| compound | system | theory | remark | result |
|---|---|---|---|---|
| clean Si(111)-2×2 with adatoms | band of the rock of BH3 bonded to Si (2 modes per cell) at the reacting site after the step B2H6(g) → BH3* + BH3(g) (at an adatom and the nearest rest atom (bare Si and bare Si)), 1.5 nm² surface cell | DFT-PBEsol | not checked against measurements; the product may have lower forms; rough, from few k-points | per-cell infrared absorption intensity summed over x and y in the surface plane 370 km/mol |
| amorphous SiO2 with 4.1 OH per nm² | band of the symmetric C-H stretch of CH3 bonded to N (2 modes per cell) at the reacting site after the step O-H* + SiMe3(NMe2) → O-SiMe2(NMe2)* + CH4, 1.5 nm² cell | r2SCAN+rVV10 | not checked against measurements; one small patch, and a learned potential made the glass; noisy force constants; the product may have lower forms | surface-normal component of the infrared intensity per cell 14 km/mol |
| hydroxylated monoclinic HfO2(-111), with 2.3 terminal OH and 2.3 bridging OH per nm² | band of the skeletal bend at C bonded to Mo and O (mixed with the skeletal bend at Mo bonded to five C and O; skeletal bend at O bonded to C and Hf; the 3rd highest in wavenumber of 3 such; 4 modes per cell) at the reacting site after the step Mo(CO)6 → Mo(CO)5* + CO, 1.3 nm² cell | DFT-PBEsol | not checked against measurements; the product may have lower forms; rough, from few k-points | per-cell infrared absorption intensity summed over x and y in the surface plane 110 km/mol |
| GaN(0001) with a full mixed monolayer on the first-layer Ga atoms (75% NH₂, 25% NH₃) | band of the rock of NH2 bonded to Ga (mixed with the rock of NH3 bonded to Ga; wag of NH2 bonded to Ga; the highest in wavenumber of 3 such; one mode per cell), 1.0 nm² surface cell | DFT-PBEsol | not checked against measurements; the slab has an unscreened polarization field | surface-normal component of the infrared intensity per cell 19 km/mol |
| clean Ru(0001) | band of the in-plane vibration of H bonded to three Ru (the lower in wavenumber of 2 such; one mode per cell) at the reacting site after the step N2H4 → NHNH2* + H* (N2H4 dissociates at a bond to H), 1.0 nm² surface cell | DFT-PBEsol | not checked against measurements; the product may have lower forms | surface-normal component of the infrared intensity per cell 0.0 km/mol |
| (0001)-oriented β-Si₃N₄ with 6.0 NH₂ and 6.0 NH surface species per nm² | band of the torsion of CH3 bonded to N (the lower in wavenumber of 2 such; one mode per cell) at the reacting site after the step N-H* + HfCp(NMe2)3 → N-Hf(C5H5)(NMe2)2* + HNMe2, 1.5 nm² surface cell | r2SCAN+rVV10 | not checked against measurements; the product may have lower forms; less sure, as it couples to atoms that were held | surface-normal component of the infrared intensity per cell 0.0 km/mol |
| H-passivated Ge(100)-2×1 surface made up of H–Ge–Ge–H dimers | band of the antisymmetric C-H stretch of CH3 bonded to Si (6 modes per cell) at the reacting site after the step Ge-H* + SiMe3(NMe2) → Ge-SiMe3* + HNMe2, 1.3 nm² surface cell | r2SCAN+rVV10 | not checked against measurements; this method's intensities are noisy on Si and Ge, and weak ones by twofold or more; the product may have lower forms | surface-normal component of the infrared intensity per cell 14 km/mol |
| saturated AlN(101̄0) with one Al–NH₂ bond per topmost Al and one N–H bond per topmost N | band of the antisymmetric N-H stretch of weakly hydrogen-bonded NH2 bonded to Al and Mo (one mode per cell) at the reacting site after the step N-H* + MoO2Cl2 → N-MoO2Cl* + HCl, 0.9 nm² surface cell | DFT-PBEsol | not checked against measurements; the product may have lower forms | surface-normal component of the infrared intensity per cell 1.4 km/mol |
| amorphous Si₂N₂O slab bearing 1.7 NH₂, 3.4 OH and 3.4 NH per square nanometer of surface | band of the symmetric N-H stretch of NH2 bonded to Si (2 modes per cell), 1.2 nm² surface cell | DFT-PBEsol | not checked against measurements; one small patch, and a learned potential made the glass | surface-normal component of the infrared intensity per cell 23 km/mol |
| hydroxylated wz-ZnO(0001) with 5.6 OH per nm² in bridging positions | band of the bend of OH bonded to three Zn (the lower in wavenumber of 2 such; one mode per cell), 1.1 nm² surface cell | r2SCAN+rVV10 | not checked against measurements; the slab has an unscreened polarization field | surface-normal component of the infrared intensity per cell 0.1 km/mol |
| H-covered 4H-SiC(0001) | band of the Si-H stretch of SiH bonded to three C (one mode per cell) at the reacting site before the step SiH3(g) + H* → SiH4(g) (at a surface Si atom), 1.0 nm² cell | DFT-PBEsol | not checked against measurements | surface-normal component of the infrared intensity per cell 13 km/mol |
| hydroxylated α-Al₂O₃(0001) with a bridging OH density of 15.3 nm⁻² | band of the O-H stretch of OH bonded to two Al (the lower in wavenumber of 2 such; 2 modes per cell) at the reacting site before the step O-H* + Hf(OMe)4 → O-Hf(OMe)3* + MeOH, 1.4 nm² surface cell | rev-vdW-DF2 | not checked against measurements | surface-normal component of the infrared intensity per cell 13 km/mol |
| Si0.5Ge0.5(100)-(2×1), with one H on each dimer atom | band of the bend of SiH bonded to three Ge (one mode per cell), 1.2 nm² cell | rev-vdW-DF2 | not checked against measurements; one random arrangement of the alloy | surface-normal component of the infrared intensity per cell 0.1 km/mol |